First-principles data

amorphous Al2O3 with 7.2 OH per nm², reaction O-H* + MoCl5 → O-MoCl4* + HCl at a full inhibitor layer of dichlorodimethylsilane (bound by SiMe2Cl2 + H* → SiC2H6Cl* + HCl; 3.6 per nm²), less one molecule per cell,, 1.11 nm² cell / r2SCAN+rVV10 (remark: not checked against measurements; one patch of a glass that a learned potential made; the slab has a lower form) / transition-state energy (relative to the separated reactants): 0.54 eV / activation barrier (from the adsorbed state): 1.18 eV / shift of the transition-state energy by the inhibitor (inhibited less uninhibited surface, each at its best site): 1.85 eV / reaction energy (from the separated reactants to the adsorbed products): -0.02 eV / reaction energy (from the separated reactants to the separated products): -0.36 eV
step in which adsorbed Si2H6 and adsorbed I react to give adsorbed SiH3SiH2 and adsorbed HI on Cu(111) / rev-vdW-DF2 (remark: not checked against measurements; an adsorbate has partly split) / reaction energy (each species adsorbed separately): 1.46 eV
a-HfO2 functionalized with OH at 6.7 groups/nm², F atom (bonded to Hf of the surface) of reacted XeF2 (split into Xe (with no bond to the surface) and 2 × F (on Hf)), coverage 0.84 per nm² / r2SCAN ΔSCF on r2SCAN+rVV10 geometries (remark: its lab check passed, but had no case like this; one small patch, and a learned potential made the glass; other products may be lower) / core-level F 1s binding energy (from the vacuum level of the adsorbate-free surface, calibrated to one measured line): 687.76 eV
amorphous SiO2 slab with an areal density of 4.1 OH per nm², etch step (*O)SiF3 + HF(g) + HF(g) → *OH + HF(g) + SiF4(g) (HF breaking the last Si-O back bond, with a second HF as the proton's relay; once the site has reacted with 2 HF), at a site where one Si atom starts bonded to F at 1.56, F at 1.57, F at 1.57, O at 1.60 Å, 1.45 nm² cell / r2SCAN+rVV10 (remark: not checked against measurements; one patch of a glass that a learned potential made; one site of one small amorphous model; the surface is metastable, as it has a lower form) / co-adsorption energy of both molecules before reaction (negative if bound): -1.08 eV / reaction energy (from the separated reactants to the separated products): -0.03 eV / reaction energy (from the separated reactants to the separated products, at the best site found): -0.21 eV / reaction energy (from the separated reactants to the adsorbed products, before desorption): -0.91 eV
bare Ru(0001) surface, reaction [C2H3O2]* + AlMe3 → Me* + [C2H3O2]AlMe2* (AlMe3 = trimethylaluminium) at a full inhibitor layer of acetic acid (bound by AcOH → C2H3O2* + ½ H2; 7.6 per nm²), less one molecule per cell,, 1.57 nm² cell / optB88-vdW//r2SCAN+rVV10 (remark: not checked against measurements) / reaction energy (from the separated reactants to the adsorbed products): -1.57 eV
PSG with a cation fraction P/(P + Si) of 1/9 (model Si32P4O74), reaction P-O + H2O → P-OH + H-O of one molecule with one P-O bond, at one 1.57 Å bond picked as typical, with the attacked P bonded to 4 O, and the leaving O to 1 P and 1 Si at an angle of 132° to the bond / transition-state theory on r2SCAN+rVV10 (remark: not checked against measurements; the glass is a bond-switching model; the highest of 2 saddles; the H passes by way of another atom; a higher saddle may lie on the way; no tunnelling or back reaction) / log10 of the prefactor in s⁻¹ (including the zero-point term, 900 °C): 12.0
bare W(100) surface, one impact of a neutral 15 eV He atom, incident along the normal, on a line that passes 1.63 Å from W at the top and 1.06 Å from W 1.5 Å below the top, slab at 0 K, depths below the host's highest atom, negative above it / r2SCAN molecular dynamics (remark: one trajectory, not a mean) / distance from the projectile to its nearest atom (at 116.9 fs): 3.49 Å
wurtzite zinc monoxide in P63mc, No. 186, Ar_i center / DD-RSH-CAM (remark: a lower state may be missing; the carriers may be the host's own; the host's gap may be too wide; this method missed its lab check) / transition level above valence band (+1/0): 1.73 eV / transition level below conduction band (+1/0): 2.21 eV